Task: estimate the hybrid DFT (HSE06) result for YSc$_3$Ni$_4$ (10$\bar{1}$0) in R$\bar{3}$m (6.4 Å film).
Answer: calculated band gap 0.0 eV

Q: What does HISS give for a neutral As-site vacancy (VAs) (next to 6 Nb) in ordered Ta$_{0.125}$Nb$_{0.875}$As$_{0.25}$P$_{0.75}$ in Cm (32-atom cell)?
A: The density of states within about 0.4 eV of the Fermi level is 0.241 states/eV per atom.

Q: What does DFT (r2SCAN) give for In on the Ga site (InGa) in Mg$_2$Rh$_5$GaB$_2$ in P4/mbm (1 in 4)?
A: The substitution energy is 1.0 eV.

Q: What does DFT (r2SCAN) give for Cu$_2$HgGeS$_2$Se$_2$ (110) in Fmm2 (8.4 Å film)?
A: The mean distance to the nearest neighbour is 2.313 Å, the distance between the film's outermost nuclei is 8.145 Å and the shortest distance between two atoms is 2.155 Å.

Task: estimate the hybrid DFT (HSE06) result for CsGeTaS$_5$ (100) in P$\bar{1}$ (13.2 Å film).
Answer: surface energy 0.2 J/m2

Q: What does MS0 give for Fe$_3$B$_2$ in Immm?
A: The density of states within about 0.4 eV of the Fermi level is 0.491 states/eV per atom, the spin polarisation near the Fermi level is -40.49 % and the largest spin moment on one atom is 2.108 μB.

Q: What does DFT (r2SCAN) give for Ni$_4$CuAl$_3$ in P4/mmm?
A: The volume is 12 Å³/atom.

Task: estimate the optB88-vdW result for LuCuSi (11$\bar{2}$0) in P6$_3$/mmc (8.1 Å film) (remark: doubtful: it includes the strain energy of another functional's geometry).
Answer: surface energy 1.7 J/m2